| Compound | Symmetry | System | Method | Remark | Result |
|---|---|---|---|---|---|
| InAl<sub>3</sub>AsSb<sub>3</sub> | Pm | neutral antimony vacancy (V<sub>Sb</sub>) (next to 2 Al and 2 In), 32-atom simulation cell, with respect to the elemental phases | optB88-vdW | doubtful: it includes the strain energy of another functional's geometry | E<sub>f</sub> 1.6 eV |
| Mg<sub>2</sub>Y<sub>3</sub>Au<sub>3</sub>In | Amm2 | (010) surface, slab thickness = 6.5 Å | DFT-r2SCAN | - | specific surface energy 1.4 J/m^2 |
| Hf<sub>6</sub>PtSe<sub>2</sub> | P-62m | (10-10) surface, slab thickness = 12.8 Å | SCAN+rVV10 | doubtful: it includes the strain energy of another functional's geometry | specific surface energy 1.5 J/m^2 |
| Pd5GaP | P4/mmm | Zn substituting for Ga, 1 in 4 | DFT-r2SCAN | - | unit-cell parameter a 3.894 angstrom; lattice parameter c 6.803 angstrom; doped-site bond distance d<sub>avg</sub>, averaged over the 12 nearest neighbours 2.776 angstrom; lattice volume change on a per-atom basis -0.100 % |
| Cd<sub>2</sub>HgZnSe<sub>4</sub> | Amm2 | indium-on-cadmium substitution (In<sub>Cd</sub>), 1/8 substitution | DFT-HSE06 | - | theoretical widest DOS gap near the Fermi level E<sub>F</sub> 0.874 eV; theoretical E<sub>LUMO</sub> − E<sub>HOMO</sub> 0.000 eV |
| Rh<sub>4</sub>PtGa<sub>5</sub> | P4/mmm | (110) surface, slab thickness = 8.3 Å | DFT (LDA) | - | mean density of states in a window of roughly ±0.2 eV centred on E<sub>F</sub> 0.472 states/eV per atom |
| ZrTiCu2Si4 | P4mm | neutral Si interstitial, 32-atom cell, from the pure elements | DFT-r2SCAN | - | E<sub>f</sub> 1.0 eV |
| K2OsO2Cl4 | I4/mmm | Br substituting for Cl, 1 in 16 | DFT-HSE06 | - | unit-cell parameter a 7.155 angstrom; lattice parameter c 8.896 angstrom; ⟨d<sub>NN</sub>⟩ at the dopant site 2.511 angstrom; lattice volume change on a per-atom basis 1.260 % |